Simulation summary

## Mg3Pb4S7 in R-3m, +2.25% uniaxial strain along [0001], other dimensions held
r2SCAN meta-GGA results
remark: without LO-TO splitting
top zone-centre optical mode: 327 cm⁻¹

## Ga₇N₂P₂As₃ in R3m, #160, biaxially strained by -0.75% in the (0001) plane
r2SCAN meta-GGA results
remark: without LO-TO splitting
top zone-centre optical mode: 597 cm⁻¹

## ordered Bi₂Se₀.₅Te₂.₅ in R3̄m, #166
GFN1-xTB (tight binding) results
remark: without LO-TO splitting
top zone-centre optical mode: 213 cm⁻¹

## BaIn2Ga2 in I4/mmm, +2.4% biaxial strain in the (110) plane
r2SCAN meta-GGA results
remark: without LO-TO splitting
top zone-centre optical mode: 189 cm⁻¹

## Pt₈Co in I4/mmm, #139, at a pressure of 5 GPa
r2SCAN meta-GGA results
remark: without LO-TO splitting
top zone-centre optical mode: 197 cm⁻¹

## VTaNbIr in F-43m
r2SCAN meta-GGA results
remark: without LO-TO splitting
top zone-centre optical mode: 235 cm⁻¹

## Pt₆YB₂ in P6/mmm, #191
GGA-PBEsol results
remark: without LO-TO splitting
top zone-centre optical mode: 651 cm⁻¹

## ordered In₀.₇₅Al₀.₂₅As₀.₅Sb₀.₅ in Cmm2, #35, -0.5% axial strain in the [010] direction
SevenNet-l3i5 (machine-learned potential) results
remark: without LO-TO splitting
top zone-centre optical mode: 308 cm⁻¹

## Au₂InSb in Pm, #6, -0.75% axial strain in the [010] direction
MACE-MPA-0 (machine-learned potential) results
remark: without LO-TO splitting
top zone-centre optical mode: 125 cm⁻¹

## Pd₂NiTi in P4/mmm, #123, at a pressure of 9 GPa
r2SCAN meta-GGA results
remark: without LO-TO splitting
top zone-centre optical mode: 252 cm⁻¹

## GaIr₂Mg in P4/mmm, #123, biaxially strained by +0.75% in the (100) plane
GGA-PBEsol results
remark: without LO-TO splitting
top zone-centre optical mode: 358 cm⁻¹

## GeSnC3 in R-3m
r²SCAN+rVV10 results
remark: without LO-TO splitting
top zone-centre optical mode: 1111 cm⁻¹